Calculated properties

MoGd$_3$O$_7$ (P2$_1$2$_1$2$_1$, No. 19) | r2SCAN+U | electron effective mass: 7.10 electron masses
In$_4$RhMg (Pmma, No. 51) | DFT (r2SCAN) | resistivity times mean free path along worst axis: 24.9 ×10⁻¹⁶ Ω m²
C13H16N2O5 (P-1) | r2SCAN+rVV10 | mean Bader basin volume (C): 8.7 Å³ | mean Bader basin volume (H): 6.0 Å³ | mean Bader basin volume (O): 16.0 Å³ | mean Bader basin volume (N): 9.6 Å³
Ta$_2$RaRb$_2$O$_7$ (I4/mmm, No. 139) | hybrid DFT (HSE06) | calculated least direct gap: 3.73 eV | calculated band gap with spin-orbit coupling: 3.33 eV | calculated least direct gap with spin-orbit coupling: 3.51 eV